First-principles data

Calculations on Ga<sub>7</sub>AsSb<sub>6</sub> in I-4m2 with PET-OMAD-S (machine-learned potential) (remark: without LO-TO splitting) yield a highest optical phonon frequency at Γ of 234 1/cm.

With GGA-PBEsol, we obtain for Sn<sub>3</sub>VTi<sub>4</sub> in I4/mmm (remark: without LO-TO splitting) a highest optical phonon frequency at Γ of 264 1/cm.

Calculations on Nb<sub>4</sub>Hf in C2/m with GGA-PBEsol (remark: without LO-TO splitting) yield a highest optical phonon frequency at Γ of 177 1/cm.

Calculations on In<sub>4</sub>CdLi<sub>3</sub>La<sub>4</sub>Mg<sub>4</sub> in P-43m with PET-OMat-S (machine-learned potential) (remark: without LO-TO splitting) yield a highest optical phonon frequency at Γ of 261 1/cm.

With GGA-PBEsol, we obtain for Ti4AuZn3 in P4/mmm (remark: without LO-TO splitting) a highest optical phonon frequency at Γ of 248 1/cm.

With GGA-PBEsol, we obtain for potassium hexafluorouranate(IV) in P-62m (remark: without LO-TO splitting) a highest optical phonon frequency at Γ of 450 1/cm.

Calculations on SiH8 in I-4m2 (at 1 GPa) with rev-vdW-DF2 (remark: without LO-TO splitting) yield a highest optical phonon frequency at Γ of 4284 1/cm.

With SevenNet-0 (machine-learned potential), we obtain for K<sub>2</sub>LuYF<sub>8</sub> in P4/mmm (remark: without LO-TO splitting) a highest optical phonon frequency at Γ of 427 1/cm.

With PET-MAD-S 1.6 (machine-learned potential), we obtain for Cd<sub>2</sub>Ag<sub>5</sub> in P-1 (remark: without LO-TO splitting) a highest optical phonon frequency at Γ of 139 1/cm.

With GFN1-xTB (tight binding), we obtain for MgPb<sub>4</sub>SeTe<sub>4</sub> in I4/mmm (remark: without LO-TO splitting) a highest optical phonon frequency at Γ of 284 1/cm.

Calculations on GaSbAl4N2P4 in Cm with GGA-PBEsol (remark: without LO-TO splitting) yield a highest optical phonon frequency at Γ of 731 1/cm.

With SevenNet-l3i5 (machine-learned potential), we obtain for In<sub>5</sub>CuNi<sub>2</sub> in Imm2 (remark: without LO-TO splitting) a highest optical phonon frequency at Γ of 222 1/cm.

With GGA-PBEsol, we obtain for Zr<sub>3</sub>TiC<sub>2</sub>Sn<sub>2</sub> in P3m1 (remark: without LO-TO splitting) a highest optical phonon frequency at Γ of 583 1/cm.

Calculations on alpha-tetrathiafulvalene (C<sub>6</sub>H<sub>4</sub>S<sub>4</sub>) in P2<sub>1</sub>/c (at 6 GPa) with r2SCAN+D3(BJ) (remark: without LO-TO splitting) yield a highest optical phonon frequency at Γ of 3267 1/cm.

Calculations on C6H5N3OS in P21 (at 6 GPa) with r2SCAN+D3(BJ) (remark: without LO-TO splitting) yield a highest optical phonon frequency at Γ of 3233 1/cm.

With SevenNet-l3i5 (machine-learned potential), we obtain for Ag<sub>3</sub>SH<sub>2</sub> in Immm (remark: doubtful: it relaxed to a cell whose proportions differ from the given one's by over 8%; without LO-TO splitting) a highest optical phonon frequency at Γ of 770 1/cm.

Calculations on SnScCuSe<sub>4</sub> in Imma with PET-OMat-S (machine-learned potential) (remark: without LO-TO splitting) yield a highest optical phonon frequency at Γ of 261 1/cm.

Calculations on Mg<sub>2</sub>HgSeTe<sub>2</sub> in C222 with GGA-PBEsol (remark: without LO-TO splitting) yield a highest optical phonon frequency at Γ of 288 1/cm.

With GGA-PBEsol, we obtain for Ni<sub>3</sub>Pd<sub>2</sub>Fe<sub>3</sub>Mn<sub>2</sub> in P4/mmm (remark: without LO-TO splitting) a highest optical phonon frequency at Γ of 282 1/cm.

With GGA-PBEsol, we obtain for LaYSbP in R3m (remark: without LO-TO splitting) a highest optical phonon frequency at Γ of 238 1/cm.

With PET-OMat-S (machine-learned potential), we obtain for AgAu3In in P-1 (remark: without LO-TO splitting) a highest optical phonon frequency at Γ of 152 1/cm.

With SevenNet-0 (machine-learned potential), we obtain for Ge<sub>3</sub>Si<sub>2</sub>C in P3m1 (remark: doubtful: it relaxed to a cell whose proportions differ from the given one's by over 8%; without LO-TO splitting) a highest optical phonon frequency at Γ of 610 1/cm.

With GGA-PBEsol, we obtain for HfAl<sub>2</sub>ZnN<sub>4</sub> in Pm (remark: without LO-TO splitting) a highest optical phonon frequency at Γ of 760 1/cm.

Calculations on rorisite (CaFCl) in P4/nmm (+1.2% biaxial strain in the (001) plane) with PET-OMAD-S (machine-learned potential) (remark: without LO-TO splitting) yield a highest optical phonon frequency at Γ of 326 1/cm.